Simulation summary

When strontium magnesium manganese hydride (SrMg2MnH8) (space group P-3m1) is calculated with r2SCAN shifted to the HSE06 gap, the refractive index at 589 nm (across c) is 2.07 and the refractive index at 589 nm (along c) is 1.99.